Computed values

Within GGA-PBEsol, a (110)-oriented film of SnRuSc$_2$ (about 9 Å thick (on the ordered crystal's own axes), with Rh for the outermost Ru) is found to have an average nearest-neighbor distance of 2.768 Å, a vertical distance between the top and bottom atoms of 7.123 Å and a nearest-neighbour distance from a substitution site to the rest of the slab of 2.569 Å.

Within OFR2, Au incorporated on the Pt sublattice in Pt$_4$ThGe$_{12}$ [Im$\bar{3}$] (1 in 8) is found to have a N(E) within ~0.4 eV of E$_F$ of 0.425 states/eV per atom.

Within LDA, the (101) surface of In$_2$MgPo$_4$ [I$\bar{4}$2m] (17.1 Å film) is found to have an E$_{vac}$ − E$_{CBM}$ of 4.48 eV.

Within mBEEF, Sr3CaMgIn3 [R3m] is found to have a N(E) within ~0.4 eV of E$_F$ of 0.570 states/eV per atom.

The (100) surface of CdKAs [P4/nmm] (6.8 Å film) was studied in HSE06, where its average nearest-neighbor distance equals 2.932 Å, its extent of the slab's atomic coordinates along the surface normal equals 4.814 Å and its min. internuclear distance equals 2.606 Å.

Within r²SCAN, a neutral Sb-on-Ti antisite defect in TiSbTe [C2/m] (30-atom cell) is found to have a N(E) within ~0.4 eV of E$_F$ of 0.357 states/eV per atom.

Ni$_2$Ir [I4/mmm] was studied in HSE06, where its second-order elastic constant C$_{33}$ equals 285.6 GPa, its second-order elastic constant C$_{44}$ equals 194.1 GPa and its polycrystalline Poisson's ratio ν (Hill average) equals 0.318.

The (100) surface of In4S3Se3 [C2] (4.9 Å film) was studied in HSE06, where its average nearest-neighbor distance equals 2.581 Å, its extent of the slab's atomic coordinates along the surface normal equals 3.493 Å and its min. internuclear distance equals 2.517 Å.

A 2D sheet of VTe$_2$H [R3m] (2 layers) was studied in HISS, where its E$_{vac}$ − E$_{CBM}$ equals 3.78 eV.

The (100) surface of Au$_2$RhSc [I$\bar{4}$m2] (6.1 Å film) was studied in HSE06 (remark: doubtful: it includes the strain energy of another functional's geometry), where its E$_{surf}$ equals 1.61 J/m^2.

Within HSE06, the (110) surface of Rh$_2$MgSi [Fm$\bar{3}$m] (6.3 Å film) is found to have a calculated band gap of 0.00 eV.

The (11$\bar{2}$0) surface of LaCsTe$_2$ [R$\bar{3}$m] (7.0 Å film) was studied in r²SCAN, where its E$_{vac}$ − E$_{CBM}$ equals 2.56 eV.

The (100) surface of Fe$_2$Na$_2$OSe$_2$ [I4/mmm] (4.0 Å film) was studied in HSE06 (remark: doubtful), where its calculated band gap equals 1.74 eV.

Ba substituting for Sr in Sr2CaAl9 [R-3m] (1 in 8) was studied in HISS, where its N(E) within ~0.4 eV of E$_F$ equals 0.324 states/eV per atom.

Within r²SCAN, Pd incorporated on the Cr sublattice in C15 Cr$_2$Nb [Fd$\bar{3}$m] (1 in 16) is found to have a substitution energy of 0.19 eV.

A neutral Ga vacancy in SrAg8Ga4 [C2/m] (26-atom cell) was studied in r²SCAN+SOC, where its N(E) within ~0.4 eV of E$_F$ equals 0.319 states/eV per atom.

Within LDA, a (101) film of Mg2Pt4Pd2B (about 9 Å thick ({111} on the underlying cubic axes)) (remark: doubtful) is found to have a N(E) within ~0.2 eV of E$_F$ of 0.616 states/eV per atom.

A neutral vacant Sc site (next to 6 Cu, 2 Mg and 6 Sc) in Cu$_5$Sc$_6$Mg [Cmmm] (36-atom cell, from the pure elements) was studied in PET-OMAD-S (machine-learned potential), where its defect formation energy equals 0.55 eV.

MgZrO3 [R-3] was studied in rigid-ion Morse (force field), where its mean atomic volume equals 12.0 Å³/atom.

La incorporated on the Y sublattice (13-fold site) in Y$_2$Mg [P4/mmm] (1 in 16) was studied in optPBE-vdW, where its N(E) within ~0.4 eV of E$_F$ equals 1.264 states/eV per atom.

Br substituting for S (3-fold site) in TlCuHfS3 [Cmcm] (1 in 18) was studied in r²SCAN (remark: doubtful), where its M$_{tot}$ per cell equals 0.332 μ_B and its largest atomic spin magnetic moment equals 0.057 μ_B.

A neutral Ta-on-Zr antisite defect in TaZrSeTe$_3$ [P3m1] (24-atom cell, from the pure elements) was studied in HSE06+D3(BJ) (remark: doubtful: it includes the strain energy of another functional's geometry), where its defect formation energy equals 2.30 eV.

CoCuLaP$_2$ [I$\bar{4}$m2] was studied in r²SCAN (remark: doubtful: it relaxed to a cell whose proportions differ from the given one's by over 8%; without LO-TO splitting), where its highest-frequency Γ mode without LO–TO splitting equals 334 1/cm.

Lu incorporated on the Sc sublattice in Ir$_2$TiScLa [I$\bar{4}$m2] (1 in 5) was studied in r²SCAN+SOC, where its N(E) within ~0.4 eV of E$_F$ equals 0.815 states/eV per atom.